Calculated properties

Calculations on the (10-10) surface of NbSiC2 (space group P63mc) (11.0 Å film) with GGA-PBEsol (remark: doubtful: it includes the strain energy of another functional's geometry) yield a specific surface energy of 1.7 J/m^2.